Calculated properties

compound & symmetry & case & functional & volume [Å³/atom] \\
\hline
orthorhombic CaLi2Cl2Br2 & Cmmm & - & r2SCAN & 24.0 \\
cubic perovskite BaMoO3 & Pm-3m & +0.5% uniaxial strain along [001] & HSE06 & 13.0 \\